First-principles data

formula  space group  case  theory  remark  electron effective mass m* [m0]
LuNaSSe  I41md  -  PBE  -  0.37
Br1 Ca1 Mg1 P1  R3m  -  GLLB-SC  -  0.47
Ba2 Bi1 O6 Ta1  Amm2  -  PBEsol  doubtful  7.40
Ca1 F4 Pb1  P4/mmm  -  rSCAN  -  0.87
Al3 La2 O9 Y1  Cmmm  -  PBE  -  0.53
Ge2Si  I-4m2  -1% biaxial strain in the (110) plane  GFN1-xTB (tight binding)  doubtful: the gap is so narrow that the bands may be inverted  0.28
Si5Ge7P16  P1  -  PBE  doubtful: the gap is so narrow that the bands may be inverted  0.50
zirconium titanate  Cmmm  +2.25% strain along the [010] axis, no transverse cell relaxation  PBEsol  doubtful  0.96
Cd1 F3 H1 Mg1  Cmcm  -  optB88-vdW  -  0.99
Hg1 Pb1 Se2  P3m1  -  PBEsol  -  0.12
Al1 B1 P2  Pm  -  PBE  -  0.38
Al2 In1 N4 Sc1  P3m1  -1.5% (11-20) biaxial strain  PBE  -  0.28
BaMnO3  R3m  +3% biaxial strain in the (0001) plane  PBEsol  doubtful  2.77
Al1 Ge1 K1 O4  P31c  -  rSCAN  -  0.47
WMo3S3Te5  Pm  +1.6% biaxial strain in the (001) plane  rev-vdW-DF2  -  0.66
S1 Se7 Sn4  C2  -  PBE  -  0.29